tetragonal Fe1 Ni1 Pt2 in P4/mmm, no. 123 | hybrid DFT (HSE06) | computed E_gap 0.00 eV